[r2SCAN] HfRuNiAl (space group No. 216): lowest q = 0 optical phonon frequency ν_opt (minus sign if imaginary) = 185.7 cm-1
[PET-OMat-S (machine-learned potential)] TiPtCuIn (space group No. 216): lowest q = 0 optical phonon frequency ν_opt (minus sign if imaginary) = 90.34 cm-1
[r2SCAN] CaAl2Te4 (space group No. 97): lowest q = 0 optical phonon frequency ν_opt (minus sign if imaginary) = 49.80 cm-1, mean κ_lat (T = 300 K) = 1.100 W/m-K, in-plane (⊥ c) lattice thermal conductivity at room temperature = 0.596 W/m-K, lattice thermal conductivity parallel to c (300 K) = 2.109 W/m-K, mean κ_lat of the monoisotopic crystal at room temperature = 1.107 W/m-K
[PBEsol] RbCrSe2 (space group No. 160): lowest q = 0 optical phonon frequency ν_opt (minus sign if imaginary) = 48.63 cm-1
[HSE06] Hf2NbZn (space group P4/mmm): lowest q = 0 optical phonon frequency ν_opt (minus sign if imaginary) = 97.18 cm-1
[rVV10] Bi4As2Se3 (space group P-3m1), -3% uniaxial strain along [1-100]: lowest q = 0 optical phonon frequency ν_opt (minus sign if imaginary) = -29.90 cm-1
[PET-OMat-S (machine-learned potential)] kesterite copper zinc tin selenide (space group No. 82), (100) biaxial strain, ε∥ = +1%, ε⊥ = 0: lowest q = 0 optical phonon frequency ν_opt (minus sign if imaginary) = 59.45 cm-1
[PBEsol] GdCuMnGe2 (space group No. 119), (100) biaxial strain, ε∥ = -3.6%, ε⊥ = 0: lowest q = 0 optical phonon frequency ν_opt (minus sign if imaginary) = 113.7 cm-1
[PET-OMAD-S (machine-learned potential)] Ba2AsI (space group No. 166): lowest q = 0 optical phonon frequency ν_opt (minus sign if imaginary) = 52.25 cm-1, mean κ_lat (T = 300 K) = 1.072 W/m-K, in-plane (⊥ c) lattice thermal conductivity at room temperature = 1.237 W/m-K, lattice thermal conductivity parallel to c (300 K) = 0.742 W/m-K, mean κ_lat of the monoisotopic crystal at room temperature = 1.073 W/m-K
[HSE12s] MgY3N (space group No. 47): lowest q = 0 optical phonon frequency ν_opt (minus sign if imaginary) = 94.83 cm-1
[HSE12s] GaMoO4F (space group No. 129), under an applied pressure of 8 GPa: lowest q = 0 optical phonon frequency ν_opt (minus sign if imaginary) = -118.7 cm-1
[PBEsol] ZnAlB4 (space group No. 71): lowest q = 0 optical phonon frequency ν_opt (minus sign if imaginary) = 116.9 cm-1, λ = 0.363, electronic mean free path at room temperature = 25.21 nm